vdW-DF-C09 run on NiCoAl (F-43m, #216) finished: net magnetic moment μ = 0.4 μ_B/atom
LDA run on lanthanum yttriate (LaYO3) (Cm, #8), ε_biax = +1% in the (001) plane finished: theoretical band gap = 3.2 eV
HSE06@PBE run on MgSnS2, sheet (remark: doubtful) finished: ionization potential (IP) = 6.6 eV
LDA run on Zr2SnPtSe8, nanosheet, uniaxial strain of +1.6% parallel to the shortest primitive vector finished: in-plane transverse strain = -0.431 %